Computed values

* Ag5Pd2 [C2/m, no. 12]: MS1 density of states within about 0.4 eV of the Fermi level 0.289 states/eV per atom
* LiIn2BiS2 [I-4m2]: optB88-vdW density of states within about 0.4 eV of the Fermi level 0.151 states/eV per atom
* MnRh6Ti5 [P2/m, no. 10], V_Rh^{×} center (12-fold site), 24-atom cell: GGA-PBEsol density of states within about 0.4 eV of the Fermi level 0.929 states/eV per atom, spin polarisation near the Fermi level -11.40 %, net spin moment of the cell 7.012 μB, largest spin moment on one atom 3.500 μB
* CaCu2Zn3 [P6/mmm, no. 191], V_Ca^{×} center, 36-atom cell: r²SCAN density of states within about 0.4 eV of the Fermi level 0.410 states/eV per atom
* Fe2MnRh9 [P4/mmm, no. 123]: r²SCAN (remark: not the ground state) density of states within about 0.4 eV of the Fermi level 1.111 states/eV per atom, spin polarisation near the Fermi level 15.36 %, largest spin moment on one atom 3.831 μB
* trichromium silicide (Cr3Si) [Pm-3n, no. 223]: revTPSS density of states within about 0.4 eV of the Fermi level 0.683 states/eV per atom
* AlY2Zn [Fm-3m, no. 225], Zn_Al^{×} center, 32-atom cell: r²SCAN+SOC density of states within about 0.4 eV of the Fermi level 0.598 states/eV per atom
* Ga2MoNi9 [P4/mmm, no. 123], Mo_Ga^{×} center, 48-atom cell: BEEF-vdW density of states within about 0.4 eV of the Fermi level 0.755 states/eV per atom
* C5NbTa2Ti2 [R-3m, no. 166], Hf_Ti center, 1 in 8: r²SCAN+D3(BJ)-ATM density of states within about 0.4 eV of the Fermi level 0.278 states/eV per atom
* ScTiNi [P-62m]: AM05 density of states within about 0.4 eV of the Fermi level 0.922 states/eV per atom
* Cu3Au-type Ir3V, Au_V center, 1 in 8: rev-vdW-DF2 density of states within about 0.4 eV of the Fermi level 0.734 states/eV per atom
* In2IrMg4Ni [P-6m2, no. 187], Mn_Mg center (next to 3 In, 3 Ir, 4 Mg and 1 Ni), 1 in 16: HSE density of states within about 0.4 eV of the Fermi level 0.381 states/eV per atom, spin polarisation near the Fermi level -0.81 %, net spin moment of the cell 4.279 μB, largest spin moment on one atom 4.396 μB